Computed values

With HSE06, we obtain for CuPdNi2Mg4 (space group C2/m) (remark: doubtful: it includes the strain energy of another functional's geometry) an E_mix (ref. Mg4Pd3Cu and Mg4Ni3Cu, both R-3m) of 8.430 meV atom⁻¹.